Simulation summary

wurtzite GaN (P63mc), P on N's site next to a vacancy of Ga, charge -3 by DFT-r2SCAN (remark: such values missed their lab check, which had only other elements) => Ga 2p binding-energy shift from the defect-free crystal in the initial-state approximation (average of 3 atoms 2.7 Å from the defect center) -1.19 eV, initial-state Ga 2p core-level binding energy shift relative to the pristine crystal for an atom 3.0 Å from the defect center -1.33 eV, Ga 2p binding-energy shift from the defect-free crystal in the initial-state approximation (average of 4 atoms 3.2 Å from the defect center) -1.37 eV, initial-state Ga 2p core-level binding energy shift relative to the pristine crystal for an atom 3.5 Å from the defect center -1.34 eV, initial-state Ga 2p core-level binding energy shift relative to the pristine crystal for an atom 3.6 Å from the defect center -1.34 eV, Ga 2p binding-energy shift from the defect-free crystal in the initial-state approximation (average of 2 atoms 3.7 Å from the defect center) -1.37 eV